MoTe₂ [R3m] (gap: HSE06, wavelength: 2000, thickness: 500) was studied in r2SCAN with independent particles and HSE06's gap, at 2000 nm, where its refractive index at 2000 nm, if that lies below the direct gap equals 4.14 and its birefringence at 2000 nm, if that lies below the direct gap equals 0.592.